Ge2NbOF7 (space group Pc, no. 7), gap: HSE06 | the Bethe-Salpeter equation (on r2SCAN's bands, from HSE06's gap) | E_opt (lowest bright exciton, band gap from HSE06) 3.29 eV
BeSiO3 (space group Ibam, no. 72), gap: HSE06 | the Bethe-Salpeter equation (on r2SCAN's bands, from HSE06's gap) | E_opt (lowest bright exciton, band gap from HSE06) 7.24 eV